Computed values

Nb2Sn2Te5SSe2 (space group Cm) / HSE06+D3(BJ) (remark: doubtful: it includes the strain energy of another functional's geometry) / energy of mixing from NbSnS3Se and NbSnTe3Se in the Pm structure 11.56 meV/atom